Simulation summary

the study of a defect (r²SCAN, against HSE06's band edges, with one trapped carrier's self-interaction removed) predicts that the point defect Li_i in Bi12GeO20 (I23) has a defect formation energy E_f (E_F at midgap, most favorable chemical potentials) of 0.57 eV and a midgap interstitial formation energy E_form relative to the elemental phase of -1.58 eV.
DFT (r2SCAN) gives Pr3Pd4Ge4 (Immm) a D_calc of 8.56 g/cc, an energy relative to competing phases of 38 meV per atom and a density of states at the Fermi level of 0.61 per eV per atom.
HSE06+D3 gives HfTeSe4 (P2/m) an average volume per atom of 25.0 A^3/atom.
hybrid DFT (HSE06) predicts that CuAlOSe (P4/nmm) has a ΔE_f of -1.20 eV/atom.
DFT (r2SCAN) predicts that elpasolite-type (NH4)2NaAlF6 (111) has a specific surface energy of 0.45 J m⁻².
the study of a defect in HSE06 (with r²SCAN's lattice and size correction) predicts that the point defect Mn_Ga in GaNb(PO4)2(SO4) (Cc) has a donor level below the CBM (HSE06) of 3.45 eV and an acceptor transition level of the defect above the valence band maximum (HSE06) of 3.49 eV.
G0W0 with the Bethe-Salpeter equation (from r²SCAN) gives LiAgF2 (R-3m) (remark: estimated for the indirect exciton, with the direct one at 4.04 eV) a calculated optical bandgap at the G0W0/BSE level of 2.41 eV.
DFT (r2SCAN) predicts that Tb2MgGe2 (211) (P4/mbm) has a work function of 3.56 eV.
DFT (r2SCAN) gives Zn4OS3 (P-43m) a calculated band-gap energy of 1.54 eV.
DFT (r2SCAN) gives YRh2 (Fd-3m) (remark: −1.98 eV and −2.62 eV on other faces) an E_ad of O using r²SCAN of -2.30 eV.
DD-RSH-CAM with spin-orbit coupling gives ordered Ga0.5Al0.5As0.5P0.5 (I212121) a calculated band-gap energy of 2.18 eV.
r²SCAN+rVV10 predicts that BeCdSn2As4 (I-42m) has a G of 35 GPa and an E of 89 GPa.